compound; symmetry; case; theory; remark; result; expt.
B5N4P; No. 44; -; r2SCAN; -; "cell length a 2.692 angstrom; length of lattice vector b 13.60 angstrom; unit-cell parameter c 3.804 angstrom; ρ 3.364 g/cm³; avg. NN distance rNN 1.609 angstrom; B–neighbour distance averaged over the 3 closest atoms 1.622 angstrom"; -
CuGeF6; No. 2; neutral Cu_Ge, 32-atom cell; r2SCAN; doubtful; calculated largest gap near EF 2.519 eV; -
Nb3WMo2 (001) surface; No. 74; 20.3 Å film; HSE06; -; electron work function 4.65 eV; -
L12 Fe3Pt; Pm-3m; Ru substituting for Pt, 1 in 8; PBEsol+DMFT; -; "maximum PM-phase persistent d-shell moment 2.260 μB; highest instantaneous on-site magnetic moment of the d electrons 2.633 μB"; -
Zr3TiPt4Pd8; No. 139; -; HISS; -; average volume per atom 15.6 Å^3/atom; -
MgIrZn (110) surface; No. 107; 17.8 Å film; r2SCAN; -; density of states N(E) averaged over approximately EF ± 0.2 eV 0.362 states/eV per atom; -
Ga2AlP3; No. 119; -; r2SCAN; -; calculated energy band gap 1.90 eV; -
trirutile MgBi2O6 (001) surface; -; 4.9 Å film; HSE06; -; calculated energy band gap 2.33 eV; bulk MgBi2O6 (trirutile, P42/mnm): band gap = 1.61 eV
Bi2InSbTe6 (010) surface; No. 44; 9.5 Å film; r2SCAN; -; density of states N(E) averaged over approximately EF ± 0.2 eV 0.533 states/eV per atom; -
W2Mo3S4Se6; No. 8; -; HSE12s; -; calculated energy band gap 1.33 eV; -
PbHfO3; No. 160; -; r2SCAN; -; "cell length a 5.855 angstrom; unit-cell parameter c 7.273 angstrom"; -
alpha-quartz GeO2; -; Ni_Ge, 1 in 9; HSE06; doubtful; calculated largest gap near EF 1.567 eV; undoped GeO2 (hexagonal, quartz type, P3121): band gap = 6.6 eV
Fe3PtN; No. 166; O_N, 1 in 7; r2SCAN; -; "density of states N(E) averaged over approximately EF ± 0.4 eV 0.684 states/eV per atom; spin polarization around the Fermi energy -74.69 %; total spin magnetic moment of the cell 61.06 μB; maximum spin magnetic moment on a single atom 2.882 μB"; -
chalcopyrite CuAlTe2; -; -; SCAN; -; "calculated largest gap near EF 1.465 eV; calculated gap between the highest occupied and lowest unoccupied levels 1.465 eV"; band gap = 2.06 eV (approximate)
Cd4Zn4S7Te; No. 6; Al_Zn (site 1 of 4), 1 in 8; r2SCAN; -; ΔE_sub 0.65 eV; -
Mn3Pt2Ni5 (110) surface; No. 47; 8.4 Å film; HSE06; -; calculated energy band gap 0.00 eV; -